SrSe(100) on a PdS(001) substrate was studied in r2SCAN+rVV10, where its ideal work of separation equals 0.73 J/m2, its shortest distance across the interface equals 2.40 angstrom and its interface dipole barrier equals -1.30 eV.

Within r2SCAN+rVV10, Co₂B(101) on a PdP₂O₆(210) substrate (remark: this method failed a lab check: work of separation) is found to have an ideal work of separation of 1.96 J/m2.

Within r2SCAN with HSE06's opening, amorphous SiO2/largely crystalline HfO2 with an oxide layer of 50% La and 50% Na, at 10.9×10¹⁴ cations/cm² (remark: a learned potential made the glass; this method failed its lab check) is found to have a calculated VBM-to-CBM gap of the slab of 4.689 eV.

Within r2SCAN+rVV10, a TiSe₂ contact to 1L antimonene is found to have an unrelaxed work of adhesion of 0.254 J/m2, an equilibrium interlayer distance d_eq of 3.428 angstrom, a work function Φ of the contact of 5.525 eV and a shift of the vacuum level caused by the 2D overlayer of -0.485 eV.